Task: estimate the r²SCAN+rVV10 result for C₆H₁₆N₂O₇P₂Zn [P-1].
Answer: m_e* at 10° from [110] 0.79 m_e, electron m* at 10° relative to the a–b plane normal 1.1 m_e and m_e* at 16° from [1−10] 3.7 m_e

Task: estimate the r2SCAN result for Rh₃Ir [Cmmm].
Answer: nearest-neighbour spacing d(Ir–Ir) 2.69 Å and nearest-neighbour spacing d(Rh–Rh) 2.69 Å

Q: What does r2SCAN give for dititanium nitride (Ti₂N) [P-3m1]?
A: The Ti 3d orbital occupancy per atom is 2.7, the occupied Ti 3d band center relative to the Fermi level is -1.97 eV, the N 2p orbital occupancy per atom is 4.2 and the occupied N 2p band center relative to the Fermi level is -5.24 eV.

Task: estimate the r2SCAN result for Mg₄Pd₂In₃ [C2/m].
Answer: ε_1 at 633 nm -13 and absorptive part ε_2 of the complex permittivity for 633 nm light 20

Task: estimate the HSE06 result for Yb₂RhIrO₆ [C2/m].
Answer: maximum absolute local magnetic moment on Yb (atomic-sphere integration) 0.98 μB

Q: What does r2SCAN give for Pd₃Zn₈ [C2/m]?
A: The shortest Pd–Zn distance is 2.61 Å and the nearest-neighbour spacing d(Zn–Zn) is 2.62 Å.

Task: estimate the r2SCAN result for NiPt2Au [P4/mmm].
Answer: N(E_F) 0.61 per eV per atom

Task: estimate the r2SCAN result for Sr₂Rh₃ZnSb₄ [P-4m2].
Answer: bare plasma frequency ω_pl 4.17 eV, rms Fermi velocity ⟨v_F²⟩^(1/2) 5.97 ×10⁵ m/s, electrical resistivity times electron MFP 17.7 ×10⁻¹⁶ Ω m², smallest intraband plasma frequency 2.48 eV, largest principal plasma frequency 4.80 eV and ρλ along the most favorable axis 13.6 ×10⁻¹⁶ Ω m²